- amorphous InGaZnO4 with 6.9 OH groups/nm², surface O atom (bonded to H and Zn, and to Si of the adsorbate; donating an H bond to O; 0.8 Å below the adsorbate-free surface's top heavy atom; one of 2 alike) beside intact adsorbed Si2Cl6, 0.86 nm⁻² coverage: r2SCAN ΔSCF on r2SCAN+rVV10 geometries (remark: its lab check passed, but had no case like this; one small patch, and a learned potential made the glass; the surface is metastable, as it has a lower form; at best metastable, as a reacted form is lower; a bond of the surface opens) core-level O 1s binding energy (from the vacuum level of the adsorbate-free surface, calibrated to one measured line) 536.92 eV, core-level O 1s binding-energy shift (relative to the substrate's own line) 2.37 eV, initial-state part of the O 1s shift (relative to the substrate's own line) 1.17 eV, final-state (screening) part of the O 1s shift (relative to the substrate's own line) 1.20 eV
- (101) surface of α-cristobalite SiO2 with a single-silanol density of 4.9 nm⁻², O atom (in C7H11HfO2; bonded to H and Hf; accepting an H bond from O, donating an H bond to O) of the adsorbed product of the step O-Hf(MeCp)2(OMe)* + H2O → O-Hf(MeCp)(OH)(OMe)* + MeCpH (earlier: Hf(MeCp)2Me(OMe) binds at O-H and loses Me as CH4), 0.61 nm⁻² coverage: PBEsol ΔSCF on r2SCAN+rVV10 geometries (remark: its lab check passed, but had no case like this; the product may have lower forms) core-level O 1s binding energy (from the vacuum level of the adsorbate-free surface, calibrated to one measured line) 537.31 eV, core-level O 1s binding-energy shift (relative to the substrate's own line) -0.63 eV
- amorphous HfO2 with 6.7 OH groups/nm², surface O atom (bonded to H and Hf, and to Hf of the adsorbate; donating an H bond to O; level with the adsorbate-free surface's top heavy atom) beside intact adsorbed HfCp(NMe2)3, 0.84 nm⁻² coverage: r2SCAN ΔSCF on r2SCAN+rVV10 geometries (remark: its lab check passed, but had no case like this; one small patch, and a learned potential made the glass; at best metastable, as a reacted form is lower; a bond of the surface opens) core-level O 1s binding energy (from the vacuum level of the adsorbate-free surface, calibrated to one measured line) 535.50 eV, core-level O 1s binding-energy shift (relative to the substrate's own line) 1.15 eV, initial-state part of the O 1s shift (relative to the substrate's own line) 0.45 eV, final-state (screening) part of the O 1s shift (relative to the substrate's own line) 0.70 eV
- NH2/NH-terminated a-Si3N4 (4.3 NH2 nm⁻², 4.3 NH nm⁻²), O atom (in CH3O3S; bonded to S; one of 2 alike) of reacted MeSO3H (split into CH3O3S (on Si) and H (on N)), 0.86 nm⁻² coverage: HSE06 ΔSCF on r2SCAN+rVV10 geometries (remark: its lab check passed, but had no case like this; one small patch, and a learned potential made the glass; the surface is metastable, as it has a lower form; other products may be lower) core-level O 1s binding energy (from the vacuum level of the adsorbate-free surface, calibrated to one measured line) 536.68 eV
- Mo(110)-(2×1) with 0.5 ML of O in threefold hollow sites, surface O atom (bonded to 3 Mo, and to Al of the adsorbate; 0.2 Å above the adsorbate-free surface's top heavy atom; one of 2 alike) beside reacted AlMe3 (split into C2H6Al (on O) and CH3 (on Mo)), 0.89 nm⁻² coverage: r2SCAN ΔSCF on r2SCAN+rVV10 geometries (remark: its lab check passed, but had no case like this; other products may be lower) core-level O 1s binding energy (from the Fermi level, calibrated to one measured line) 530.76 eV
- hydroxylated monoclinic ZrO2(-111) surface (4.5 bridging OH/nm²), surface O atom (bonded to 2 H and Zr; donating an H bond to N; 0.7 Å above the adsorbate-free surface's top heavy atom) beside reacted benzotriazole (split into C6H4N3 (on Zr) and H (on O)), 0.75 nm⁻² coverage: PBEsol ΔSCF on r2SCAN+rVV10 geometries (remark: its lab check passed, but had no case like this; other products may be lower) core-level O 1s binding energy (from the vacuum level of the adsorbate-free surface, calibrated to one measured line) 537.44 eV, core-level O 1s binding-energy shift (relative to the substrate's own line) 2.61 eV
- hydroxylated α-Al2O3 (0001) facet with bridge-bonded OH at a surface concentration of 15.3/nm², surface O atom (bonded to H and Al, and to Sn of the adsorbate; donating 2 H bonds to O; 0.3 Å above the adsorbate-free surface's top heavy atom) beside intact adsorbed SnCl4, 0.73 nm⁻² coverage: HSE06 ΔSCF on r2SCAN+rVV10 geometries (remark: its lab check passed, but had no case like this; a bond of the surface opens) core-level O 1s binding energy (from the vacuum level of the adsorbate-free surface, calibrated to one measured line) 536.55 eV, core-level O 1s binding-energy shift (relative to the substrate's own line) 2.39 eV
- Si(111), with one OH on each top Si atom, surface O atom (bonded to Si, and to Hf of the adsorbate; 0.1 Å below the adsorbate-free surface's top heavy atom) beside the adsorbed product of the step O-H* + HfCl4 → O-HfCl3* + HCl, coverage 0.87 per nm²: PBEsol ΔSCF on r2SCAN+rVV10 geometries (remark: its lab check passed, but had no case like this; an idealized termination; the product may have lower forms) core-level O 1s binding energy (from the vacuum level of the adsorbate-free surface, calibrated to one measured line) 534.98 eV